## YReB4 [Pbam]
DFT (r2SCAN) results
permittivity at 633 nm (ε1): 8.4
permittivity at 633 nm (ε2): 15

## Mg4Pt7Si6 (magnesium platinum silicide) [No. 229]
DFT (r2SCAN) results
permittivity at 633 nm (ε1): 8.5
permittivity at 633 nm (ε2): 28

## ZrCrAl5 intermetallic [No. 123]
DFT (r2SCAN) results
permittivity at 633 nm (ε1): 3.1
permittivity at 633 nm (ε2): 17

## LaPd2AlSn intermetallic [No. 129]
DFT (r2SCAN) results
permittivity at 633 nm (ε1): -11
permittivity at 633 nm (ε2): 13

## GdRuCu intermetallic [No. 74]
DFT (r2SCAN) results
permittivity at 633 nm (ε1): -1.4
permittivity at 633 nm (ε2): 27

## Zr6P2S [No. 12]
DFT (r2SCAN) results
permittivity at 633 nm (ε1): 0.81
permittivity at 633 nm (ε2): 19

## Cu5ZnGe (copper zinc germanide) [No. 65]
DFT (r2SCAN) results
permittivity at 633 nm (ε1): -15
permittivity at 633 nm (ε2): 11

## RhPd4Pt4 [I4/mmm]
DFT (r2SCAN) results
permittivity at 633 nm (ε1): -22
permittivity at 633 nm (ε2): 22

## Ag2TeO4 [No. 55]
DFT (r2SCAN) results
permittivity at 633 nm (ε1): 5.0
permittivity at 633 nm (ε2): 2.0

## TiNbRhIr [I-4m2]
DFT (r2SCAN) results
permittivity at 633 nm (ε1): 8.3
permittivity at 633 nm (ε2): 30

## Ta4WIr5 intermetallic [No. 123]
DFT (r2SCAN) results
permittivity at 633 nm (ε1): 13
permittivity at 633 nm (ε2): 17

## MgPd4Al3 [P4/mmm]
DFT (r2SCAN) results
permittivity at 633 nm (ε1): -8.5
permittivity at 633 nm (ε2): 2.1

## Pt2NbGa intermetallic [No. 194]
DFT (r2SCAN) results
permittivity at 633 nm (ε1): 23
permittivity at 633 nm (ε2): 24

## full-Heusler ScCo2Ge
DFT (r2SCAN) results
permittivity at 633 nm (ε1): 14
permittivity at 633 nm (ε2): 18

## Sc6GeTe3Se2 [No. 12]
DFT (r2SCAN) results
permittivity at 633 nm (ε1): 4.7
permittivity at 633 nm (ε2): 7.4

## ScHfCo2 intermetallic [No. 225]
DFT (r2SCAN) results
permittivity at 633 nm (ε1): 9.4
permittivity at 633 nm (ε2): 14